Computed values

Compound & Space group & Functional & Result \\
\hline
hexagonal Ir$_3$Ca$_2$Na$_3$O$_{12}$ & No. 189 & GGA-PBE & volume 13 Å³ per atom \\
cubic Zn$_6$NbZr & No. 225 & r²SCAN & formation energy -0.2 eV per atom \\
tetragonal ReLa$_3$N$_5$ & No. 140 & r²SCAN & density 7.96 g/cm³; cohesive energy 6.09 eV/atom; states at Fermi level 0.132 per eV per atom \\
cubic Co$_9$Se$_8$ & No. 225 & r2SCAN+rVV10 & volume 16 Å³ per atom \\
monoclinic Cd$_2$CsSe$_3$ & No. 4 & r2SCAN+rVV10 & mass that the first step takes up as O2 6.9 % \\
LiBa2ScO4 & P4/mmm & r²SCAN & density 4.77 g/cm³; energy above competing phases 81 meV/atom; cohesive energy 5.55 eV/atom \\
NaCl3 & R-3m & HSE & theoretical band gap 3.5 eV \\
orthorhombic lutetium oxychloride (LuOCl) & No. 59 & optB86b-vdW & volume 21 Å³ per atom \\
delta-Ga$_3$Ni$_5$ & - & GGA-PBE & density 8.71 g/cm³; energy above competing phases -2 meV/atom; cohesive energy 4.32 eV/atom; states at Fermi level 0.54 per eV per atom \\
trigonal Mn$_2$SrN$_2$ & No. 164 & GGA-PBE & net magnetic moment 0.0 μB per atom \\
Li3Ni3TiO8 & C2/m & r2SCAN+U & volume 9 Å³ per atom \\
MnVO(PO4) & C2/c & r2SCAN+U & energy above competing phases 11 meV/atom \\